| Formula | System | Theory | Remark | Result |
|---|---|---|---|---|
| tungsten substitution for molybdenum at the MoSi$_2$(110)/Si(001) interface | 1.12×10¹⁴/cm² | HSE06 | an idealized interface; the same calculation in r2SCAN failed its lab check | n-type Schottky barrier height 0.81 eV; p-type Schottky barrier height 0.34 eV |
| Sc in place of Al or In at the interface of In0.5Al0.5As on InP(001) | 0.72×10¹⁴ per cm² | r2SCAN | - | dopant energy at the interface relative to that in bulk InP -0.01 eV; dopant energy at the interface relative to that in bulk In$_{0.5}$Al$_{0.5}$As -0.16 eV; change in the band offsets of In$_{0.5}$Al$_{0.5}$As relative to InP 0.00 eV |
| CaF$_2$(110)/trigonal Si$_3$N$_4$(10-10) | - | r2SCAN+rVV10 | - | W$_{sep}$ 1.74 J/m2; minimum interfacial distance 1.62 Å; interface dipole potential step ΔV -1.29 eV |
| a-Be$_{0.9}$Ti$_{0.1}$O$_{1.1}$ on Si | - | r2SCAN | a learned potential made the glass; this method failed its lab check | insulator density 2.535 g/cm^3; gate dielectric optical permittivity ε$_{opt}$ 2.956 |
| TeO$_2$(100)/PtS(112) | - | r2SCAN+rVV10 | - | W$_{sep}$ 0.91 J/m2; minimum interfacial distance 2.13 Å; interface dipole potential step ΔV -1.41 eV |
| YGe on AlN(0001) | - | r2SCAN with HSE06 band edges | this method failed its lab check | n-type Schottky barrier 2.17 eV; p-type Schottky barrier 3.44 eV |
| InGaO$_3$(0001)/hexagonal MoS$_2$(0001) | - | r2SCAN+rVV10 | - | W$_{sep}$ 0.29 J/m2; minimum interfacial distance 3.07 Å; interface dipole potential step ΔV 0.65 eV |
| Dy on top of AlN(10-10) | - | r2SCAN with HSE06 band edges | this method failed its lab check; 4f levels left out | n-type Schottky barrier 1.88 eV; p-type Schottky barrier 3.73 eV |
| Pm-3m Ti3AlC(100) on F-43m BP(110) | - | r2SCAN+rVV10 with HSE06 band edges | this method failed a lab check: a barrier's change between two metals on one substrate | n-type Schottky barrier 1.22 eV; p-type Schottky barrier 0.73 eV |
| Zn in place of Al or Ga at the interface of AlAs on GaAs(001) | 0.78×10¹⁴ per cm² | r2SCAN | - | dopant energy at the interface relative to that in bulk GaAs 0.05 eV; dopant energy at the interface relative to that in bulk AlAs -0.24 eV |
| R-3m MoB2(01-12) on P-6m2 InSe(0001) | - | r2SCAN+rVV10 | this method failed a lab check: work of separation | W$_{sep}$ 0.96 J/m2 |
| AlN(0001)B/ZnO(0001)A, fit 3 | - | r2SCAN+rVV10 | - | W$_{sep}$ 4.74 J/m2; minimum distance across the interface 1.81 Å; interfacial dipole shift 0.05 eV |
| Sc3Si5 on Si(111), with segregated Pt | - | r2SCAN with HSE06 band edges | this method failed its lab check | n-type Schottky barrier 0.23 eV; p-type Schottky barrier 0.89 eV |
| Rh(001) coating on La-ended La$_2$SiO$_5$(010) | - | r2SCAN+rVV10 | - | metal–substrate distance 1.99 Å |
| GdTaO$_4$(001)/Ba$_2$ZrO$_4$(110) | - | r2SCAN+rVV10 | - | W$_{sep}$ 1.58 J/m2; minimum interfacial distance 2.04 Å; interface dipole potential step ΔV 1.39 eV |
| ErH2 on 6H-SiC(0001) | - | r2SCAN | - | specific interfacial energy 1.62 J/m2 |